When P4/mmm TiAl(101) on Fm-3m CaO(100) is calculated with r2SCAN+rVV10 with HSE06 band edges (remark: this method failed a lab check: a barrier's change between two metals on one substrate), the barrier height ΦBn is 1.68 eV and the barrier height ΦBp is 3.64 eV.
When LuSi on top of AlGaN2(0001) is calculated with r2SCAN with HSE06 band edges (remark: this method failed its lab check), the barrier height ΦBn is 1.13 eV and the barrier height ΦBp is 3.06 eV.
We ran r2SCAN+rVV10 with HSE06 band edges on P6/mmm HfB2(10-11) on Pna21 ZnCl2(010) (remark: this method failed a lab check: a barrier's change between two metals on one substrate) and found that its barrier height ΦBn is 1.87 eV and its barrier height ΦBp is 3.70 eV.
We ran r2SCAN with HSE06 band edges on ScRh3 on top of β-Ga2O3(100) (remark: this method failed its lab check) and found that its barrier height ΦBn is 0.29 eV and its barrier height ΦBp is 3.90 eV.
We ran r2SCAN with hybrid band edges on amorphous Nb0.8Zr0.2O2.4 on GaN (remark: a learned potential made the glass; this method failed a lab check: barrier for electrons) and found that its conduction band offset (insulator relative to the semiconductor) is 0.879 eV.
We ran r2SCAN+rVV10 with HSE06 band edges on Pd(110) on La2Hf2O7(110) (remark: this method failed a lab check: a barrier's change between two metals on one substrate) and found that its barrier height ΦBn is 2.83 eV and its barrier height ΦBp is 3.08 eV.
When amorphous SrO on Ge is calculated with r2SCAN with hybrid band edges (remark: a learned potential made the glass; this method failed its lab check), the conduction band offset (insulator relative to the semiconductor) is 1.593 eV and the valence band offset (semiconductor relative to the insulator) is 1.914 eV.
We ran r2SCAN with HSE06 band edges on ZrB12 on top of ZnO(0001) (remark: this method failed its lab check) and found that its barrier height ΦBn is -0.95 eV and its barrier height ΦBp is 3.45 eV.